{"compound": "MgLa2YO", "space_group": "P4/mmm, tetragonal", "system": "S_O, 1 of 6 replaced", "method": "DFT (PBEsol)", "ΔE_sub [eV]": 2.5}
{"compound": "MgCu4Bi", "space_group": "F-43m, cubic", "system": "As_Bi, 1 of 4 replaced", "method": "DFT (PBEsol)", "ΔE_sub [eV]": -0.1}
{"compound": "Pd4BiSe", "space_group": "C2/m, monoclinic", "system": "Mn_Pd (next to 1 Bi, 7 Pd and 3 Se), 1 of 16 replaced", "method": "DFT (PBEsol)", "ΔE_sub [eV]": 0.4}
{"compound": "InGa3Al4N8", "space_group": "P3m1, trigonal", "system": "Zn_Al (site 4 of 4), 1 of 12 replaced", "method": "DFT (PBEsol)", "ΔE_sub [eV]": 4.2}
{"compound": "CaLaPd5P2", "space_group": "P4/mmm, tetragonal", "system": "Ba_Ca, 1 of 4 replaced", "method": "hybrid DFT (HSE06)", "ΔE_sub [eV]": 1.2}
{"compound": "YPtAs", "space_group": "P6_3/mmc, hexagonal", "system": "Hf_Y (site 1 of 2), 1 of 12 replaced", "method": "hybrid DFT (HSE06)", "remark": "doubtful", "ΔE_sub [eV]": 1.9}
{"compound": "TiV5Sn2", "space_group": "P-4m2, tetragonal", "system": "Ge_Sn, 1 of 8 replaced", "method": "hybrid DFT (HSE06)", "ΔE_sub [eV]": -1.2}
{"compound": "Mg2MoPd9", "space_group": "P4/mmm, tetragonal", "system": "Zn_Mg, 1 of 8 replaced", "method": "optPBE-vdW", "remark": "doubtful: it includes the strain energy of another functional's geometry", "ΔE_sub [eV]": 0.7}
{"compound": "tantalum(IV) sulfide", "space_group": "R-3m, rhombohedral", "system": "Ru_Ta, 1 of 8 replaced", "method": "r²SCAN+rVV10", "ΔE_sub [eV]": 1.3}
{"compound": "Cd4HgS3Te2", "space_group": "Cm, monoclinic", "system": "As_Te (next to 2 Cd and 2 Hg), 1 of 6 replaced", "method": "PET-MAD-S 1.6 (machine-learned potential)", "ΔE_sub [eV]": 1.0}
{"compound": "alpha-Ti", "space_group": "P63/mmc", "system": "Cu substituting for Ti, 1 in 36", "method": "SevenNet-l3i5 (machine-learned potential)", "ΔE_sub [eV]": -0.1}
{"compound": "SrP2", "space_group": "P21/c", "system": "As substituting for P (site 2 of 3), 1 in 24", "method": "hybrid DFT (HSE06)", "remark": "doubtful: it includes the strain energy of another functional's geometry", "ΔE_sub [eV]": 0.1}
{"compound": "NbPt2", "space_group": "Immm, orthorhombic", "system": "Pb_Nb, 1 of 9 replaced", "method": "r²SCAN+SOC", "remark": "doubtful: it includes the strain energy of another functional's geometry", "ΔE_sub [eV]": 3.3}
{"compound": "PbSnSSe", "space_group": "P21/m", "system": "Te substituting for Se, 1 in 8", "method": "r²SCAN+rVV10+SOC", "remark": "doubtful: it includes the strain energy of another functional's geometry", "ΔE_sub [eV]": 0.5}
{"compound": "Ca3PdAg2", "space_group": "P4/mmm", "system": "Pt substituting for Pd, 1 in 4", "method": "DFT (PBEsol)", "ΔE_sub [eV]": -0.5}
{"compound": "Ca3Pt2In3", "space_group": "P31m, trigonal", "system": "Pd_Pt, 1 of 6 replaced", "method": "DFT (PBEsol)", "ΔE_sub [eV]": 0.3}